First-principles data

compound & symmetry & system & method & remark & γ_surf [J/m^2] \\
\hline
(0001)-oriented RbSnBi surface & P6_3mc, no. 186 & - & r2SCAN & - & 0.33 \\
(21-30)-oriented ZnPCl surface & P6_3/mmc, no. 194 & - & r2SCAN & may be polar & 0.47 \\
Pt2Si & P-62m & (10-11) surface & r2SCAN & - & 1.58 \\
(1 0 0)-oriented Mg5V6O10F2 surface & P4/mmm, no. 123 & - & r2SCAN+U & may be polar & 1.19 \\
(11-24)-oriented Sc2B2S surface & P-6m2, no. 187 & - & r2SCAN & - & 1.58 \\
(20-21)-oriented Cd5P2I4 surface & P31m, no. 157 & - & r2SCAN+rVV10 & - & 0.36 \\
(10-12)-oriented Sc2InP surface & P6_3/mmc, no. 194 & - & r2SCAN & - & 1.11 \\
Ti4SiN3 & R-3m & (10-14) surface & r2SCAN & - & 1.64 \\